DFT results

| Compound | Case | Theory | Remark | Result |
|---|---|---|---|---|
| melt-quenched amorphous InGaZnO4 (quench rate 270 K/ps) | O atom (neighbours Ga at 1.82 Å (which has 4 O), In at 2.02 Å (5 O), Zn at 2.05 Å (4 O); 2.55 Å from the defect) at interstitial H (charge -1; as H on metal; nearest metals Zn at 1.7 Å, In at 2.0 Å, Zn at 2.1 Å, Ga at 2.7 Å and Ga at 3.4 Å) | LAK on r2SCAN geometries | such values missed their lab check; a learned potential made the glass; usually not the lowest form at this charge | ¹⁷O quadrupolar coupling constant C_Q 5.32 MHz; ηQ 0.24 |
| rearranged form of amorphous SiO2 with F | one impact of a neutral 50 eV Ar atom, incident along the normal, aimed at a point 0.1 Å from the middle of the widest gap between the top atoms, on a line that passes 1.84 Å from F 0.5 Å below the top and 1.56 Å from O 1.2 Å below the top, slab at 0 K, depths below the host's highest atom, negative above it | r2SCAN molecular dynamics | one trajectory, not a mean; a learned potential made the glass | projectile's kinetic energy 27.2 fs into the simulation 40.45 eV; projectile's kinetic energy 31.9 fs into the simulation 37.43 eV; projectile's kinetic energy 41.7 fs into the simulation 17.63 eV; projectile's kinetic energy 43.1 fs into the simulation 15.16 eV; projectile's kinetic energy 72.7 fs into the simulation 6.71 eV; projectile's kinetic energy 138.9 fs into the simulation 0.11 eV |